DFT results

formula; space group; theory; B_0 [GPa]; measured
CuPd6Ti; P4/mmm, tetragonal; r2SCAN; 186; -
Ga2Rh6B; Fm-3m, cubic; r2SCAN; 231; -
2H-ZnSe; -; r2SCAN; 65; ZnSe (F-43m): bulk modulus = 62.5 GPa
MgFeRh4Al2; P4/mmm; r2SCAN; 193; -
Zr3NiCu2Al3; P-62m; r2SCAN; 137; -
InY2LaC; P4/mmm, tetragonal; r2SCAN; 72; -
RuMg2B6; Pbam, orthorhombic; r2SCAN; 197; -
Cs4Mg3F10; Cmce; r2SCAN; 40; -